Computed values

compound; symmetry; system; theory; remark; d_min(Ba–Sb), q = +1 [Å]; Δr(Ba) from the lattice site, q = +1 [Å]
tetragonal gallium aluminum antimonide (GaAlSb2); P-4m2; point defect Ba_Ga, chemically ordered alloy; HSE06 hybrid DFT; this charge state isn't settled; 3.16; 1.22